hydroxylated (001) surface of monoclinic ZrO2 with 7.5 bridging OH groups per nm², surface O atom (bonded to 2 Zr, and to Si of the adsorbate; accepting an H bond from O; 0.1 Å below the adsorbate-free surface's top heavy atom) beside reacted SiMe3Cl (split into C3H9Si (on O) and Cl (on Zr)), coverage 0.93 per nm²
functional: r2SCAN on r2SCAN+rVV10 geometries
remark: other products may be lower
Bader charge of O (ground state): -1.49 e
Bader charge of O (with the core hole, counting its charge): -0.90 e

OH-terminated amorphous HfO2 (6.7 OH nm⁻²), surface O atom (bonded to 3 Hf; 3.8 Å below the adsorbate-free surface's top heavy atom) beside reacted Al(NMe2)3 (turned into C6H19AlN3 (with H from the slab, on Hf and O)), coverage 0.84 per nm²
functional: r2SCAN on r2SCAN+rVV10 geometries
remark: one small patch, and a learned potential made the glass; other products may be lower
Bader charge of O (ground state): -1.28 e
Bader charge of O (with the core hole, counting its charge): -0.78 e

hexagonal niobium mononitride [P-6m2], diffusion of interstitial O, at the highest saddle for diffusion along [001], O next to 3 N and 6 Nb
functional: DFT (r2SCAN)
Bader charge of O: -1.24 e
Bader volume of O: 7.5 Å³

pristine platinum (111) substrate, O atom (bonded to H and C, and to Pt of the surface) of intact adsorbed iPrOH, coverage 0.94 per nm²
functional: r2SCAN on r2SCAN+rVV10 geometries
Bader charge of O (ground state): -1.12 e
Bader charge of O (with the core hole, counting its charge): -0.81 e
adsorbate's gain of Bader electrons with the core hole (which overstates the charge transfer): 0.38

α-cristobalite SiO2(101) with 4.9 Q³ silanols/nm², surface O atom (bonded to H and Si, and to Ni of the adsorbate; 0.4 Å below the adsorbate-free surface's top heavy atom) beside the adsorbed product of the step O-H* + Ni(iPr-amd)2 → O-Ni(iPr-amd)* + HiPr-amd (iPr-amd = N,N'-diisopropylacetamidinato), coverage 0.61 per nm²
functional: r2SCAN on r2SCAN+rVV10 geometries
remark: the product may have lower forms
Bader charge of O (ground state): -1.44 e
Bader charge of O (with the core hole, counting its charge): -0.88 e

AlN(0001) slab with a mixed top termination of 75% Al–OH and 25% Al–H2O, surface O atom (bonded to H and Al, and to Mo of the adsorbate; donating an H bond to O; 0.1 Å above the adsorbate-free surface's top heavy atom) beside intact adsorbed MoO2Cl2, coverage 1.00 per nm²
functional: r2SCAN on r2SCAN+rVV10 geometries
remark: the slab has an unscreened polarization field; the surface is metastable, as it has a lower form
Bader charge of O (ground state): -1.45 e
Bader charge of O (with the core hole, counting its charge): -0.89 e

HZO [Pc], Mg(Hf)-W(Hf), polar orthorhombic phase, Hf and Zr in alternate (001) planes, charge 0
functional: DFT (r2SCAN)
Bader charge of O (one atom 0.9 Å from the defect's centre): -1.08 e
Bader charge of O (one atom 2.0 Å from the defect's centre): -1.33 e
Bader charge of O (one atom 2.4 Å from the defect's centre): -1.35 e
Bader charge of O (one atom 2.5 Å from the defect's centre): -1.24 e
Bader charge of O (mean over 2 atoms 2.6 Å from the defect's centre): -1.27 e
Bader charge of O (one atom 2.9 Å from the defect's centre): -1.38 e

fluorinated anatase TiO2(101), with 5.2 terminal F and 5.2 bridging F per nm², O atom (in Cl2MoO2; bonded to Mo, and to 2 Ti of the surface) of reacted MoO2Cl2 (turned into Cl2FMoO2 (with F from the slab, on F and Ti)), coverage 0.86 per nm²
functional: r2SCAN on r2SCAN+rVV10 geometries
remark: other products may be lower
Bader charge of O (ground state): -1.14 e
Bader charge of O (with the core hole, counting its charge): -0.76 e
adsorbate's gain of Bader electrons with the core hole (which overstates the charge transfer): 0.40

romarchite (stannous oxide), Na(Sn)-H(i), charge 0, atom: O with 1 H at 0.99 Å, 2 Sn at 2.20 to 2.26 Å and 1 Na at 2.26 Å, 1.0 Å from the defect
functional: DFT (r2SCAN)
Bader charge of O (ground state): -1.31 e
change in the Bader charge of O (from the perfect crystal): 0.01 e

amorphous Al2O3 between Mo(110) electrodes with 6.2 more O per nm², O atom (bonded to 3 Al at 1.76 to 1.94 Å; 2.7 Å from the defect's centre; 3.6 Å into the amorphous Al2O3 from the electrode's outer plane) at interstitial Cl (2.2 Å into the amorphous Al2O3 from the electrode's outer plane) in a stack
functional: DFT (r2SCAN)
remark: one small model of the interface; the stack has a lower, rebuilt form; includes a wider rearrangement of the stack
Bader charge of O (ground state): -1.72 e
gain of electrons on the atom with a core hole (in the bands within about 1 eV of the Fermi level): 0.00

monoclinic gallia, Mg(Ga)-Sn(Ga), charge 0, on the Ga site with 6 O at 1.94 to 2.07 Å
functional: DFT (r2SCAN)
Bader charge of O (one atom 1.3 Å from the defect's centre): -1.33 e
Bader charge of O (one atom 1.5 Å from the defect's centre): -1.34 e
Bader charge of O (mean over 2 atoms 2.5 Å from the defect's centre): -1.35 e
Bader charge of O (mean over 2 atoms 2.6 Å from the defect's centre): -1.31 e
Bader charge of Ga (one atom 2.8 Å from the defect's centre): 2.00 e
Bader charge of O (one atom 3.3 Å from the defect's centre): -1.35 e

bare β-Si3N4(0001), O atom (bonded to H and C, and to Si of the surface; donating an H bond to O) of intact adsorbed hexafluoroacetylacetone (enol), coverage 0.67 per nm²
functional: r2SCAN on r2SCAN+rVV10 geometries
remark: the surface is metastable, as it has a lower form; at best metastable, as a reacted form is lower
Bader charge of O (ground state): -1.33 e
Bader charge of O (with the core hole, counting its charge): -0.84 e
adsorbate's gain of Bader electrons with the core hole (which overstates the charge transfer): 0.38